compound	system	functional	remark	energy to remove a neutral F atom to infinity without relaxation [eV]
rearranged amorphous Al2O3 with OH, then modified by adding 0.9 HF per nm²	recoil ejection of F from the surface, F coordinated to 1 Al of the surface, topmost atom 0.72 Å higher, F kicked straight out along the normal, lateral cell area 1.11 nm², 0 K	DFT (r2SCAN)	not checked against measurements; a learned potential made the glass	7.16